Computed values

Cs2CaO2 in P-3m1
functional: DFT-PBEsol
electron effective mass: 0.44 m_0

PtSe8SnTi2 in P2/m, No. 10
functional: rVV10
N(E) within ~0.4 eV of E_F: 0.413 states/eV per atom
shear modulus (VRH average): 17.24 GPa
Young's modulus E in the Hill approximation: 45.16 GPa
highest Γ-point phonon frequency of the simulation cell: 263.5 1/cm
Hill-averaged Poisson ratio: 0.310

Ag2CdGeS2TeSe in P1
functional: DFT-HSE06
theoretical density: 5.341 g/cc
average nearest-neighbor distance: 2.422 Å
a-axis lattice constant: 5.857 Å
unit cell dimension b: 5.869 Å
c: 7.304 Å
mean interatomic distance between tellurium and its 4 nearest neighbouring atoms: 2.751 Å

CdIn4La in P4/mmm, No. 123
functional: OFR2
N(E) within ~0.2 eV of E_F: 0.583 states/eV per atom

Al4In3Sb7 in R3m, No. 160
functional: DFT-PBEsol
lowest q = 0 optical phonon frequency ν_opt (minus sign if imaginary): 22.95 1/cm

ordered Mg0.5Zn0.5O in P4/mmm, No. 123
functional: r2SCAN+rVV10
E_f: -2.31 eV per atom

CdCu2Ru2Zn3 in Fmmm, No. 69
functional: DFT-r2SCAN
cell volume per atom: 13.7 Å³ per atom

MgN3O6Rb in R3, No. 146
functional: r2SCAN-L
calculated E_g: 2.79 eV

ordered InP0.8As0.2 in I-4m2, No. 119
functional: PET-OMAD-S (machine-learned potential)
remark: without LO-TO splitting
top zone-centre optical mode: 324 1/cm

Bi4O7Sn in P-3m1, No. 164
functional: rVV10
remark: without LO-TO splitting
top zone-centre optical mode: 363 1/cm

HfMgRh4Zn2 in P4/mmm, No. 123
functional: MACE-MPA-0 (machine-learned potential)
lowest q = 0 optical phonon frequency ν_opt (minus sign if imaginary): 92.52 1/cm

ordered Ti0.75Zr0.25 in Cmmm, No. 65
functional: r2SCAN+rVV10
N(E) within ~0.2 eV of E_F: 1.617 states/eV per atom
⟨v_F⟩: 3.287 10⁵ m/s